Computed values

formula  space group  case  functional  result
Ba3Sc2Cu2O5S2  I4/mmm  -2.25% uniaxial strain along [001], other dimensions held  r²SCAN  lowest ω$_{opt}$(Γ) (< 0 if imaginary) 46.66 cm⁻¹; average ε$_∞$ 5.390; long-wavelength refractive index n$_∞$ averaged over polarisation directions 2.322
Co2 Rh1 Ti1  I4/mmm, #139  at 4.5 GPa  MACE-MPA-0 (machine-learned potential)  lowest ω$_{opt}$(Γ) (< 0 if imaginary) 144.4 cm⁻¹
Cu2 Ge1 La6 Se14 Si1  P3, #143  -3.6% uniaxial strain along [1-100]  r²SCAN  lowest ω$_{opt}$(Γ) (< 0 if imaginary) 39.26 cm⁻¹
Mg3PBrI2  Pm  -  MACE-MPA-0+D3(BJ) (machine-learned potential)  lowest ω$_{opt}$(Γ) (< 0 if imaginary) 23.61 cm⁻¹
Al1 Ga1 N4 Sc2  P3m1, #156  -  SevenNet-l3i5 (machine-learned potential)  lowest ω$_{opt}$(Γ) (< 0 if imaginary) 88.16 cm⁻¹
N3 Ta2 V1  R32, #155  -  GGA-PBEsol  lowest ω$_{opt}$(Γ) (< 0 if imaginary) 229.7 cm⁻¹
HfMnAu4  P4/mmm  -  HSE12s  lowest ω$_{opt}$(Γ) (< 0 if imaginary) 61.93 cm⁻¹
Cd1 Mg1 S4 Zn2  I$\bar{4}$2m, #121  +1.5% uniaxial strain along [110], other dimensions held  r²SCAN  lowest ω$_{opt}$(Γ) (< 0 if imaginary) 77.69 cm⁻¹; average ε$_∞$ 4.973; long-wavelength refractive index n$_∞$ averaged over polarisation directions 2.230
Y2In2AlN5  R-3m  -  r²SCAN  lowest ω$_{opt}$(Γ) (< 0 if imaginary) 77.72 cm⁻¹
Ca1 Cd2 Te5 Zn2  R3m, #160  -1.5% uniaxial strain along [0001]  HSE06  lowest ω$_{opt}$(Γ) (< 0 if imaginary) 12.53 cm⁻¹
Ba2SbO6  Fm-3m  -  MACE-MPA-0 (machine-learned potential)  lowest ω$_{opt}$(Γ) (< 0 if imaginary) -105.9 cm⁻¹
Sr1 Zn4  I4/mmm, #139  -  SevenNet-l3i5 (machine-learned potential)  lowest ω$_{opt}$(Γ) (< 0 if imaginary) 68.25 cm⁻¹
Al1 As1 Ga2 In1 Sb3  Cm, #8  -  MACE-MPA-0 (machine-learned potential)  lowest ω$_{opt}$(Γ) (< 0 if imaginary) 55.25 cm⁻¹
Ba2GaTaO6  Fm-3m  -  GGA-PBEsol  lowest ω$_{opt}$(Γ) (< 0 if imaginary) 125.8 cm⁻¹; average ε$_∞$ 4.900; long-wavelength refractive index n$_∞$ averaged over polarisation directions 2.214; optical birefringence (extraordinary minus ordinary) 0.000
Br1 O1 Sr1  C2/m, #12  at 3 GPa  HSE06+D3  lowest ω$_{opt}$(Γ) (< 0 if imaginary) 72.09 cm⁻¹
Al2 As1 Ga1 P2  I$\bar{4}$m2, #119  -  GFN1-xTB (tight binding)  lowest ω$_{opt}$(Γ) (< 0 if imaginary) 77.60 cm⁻¹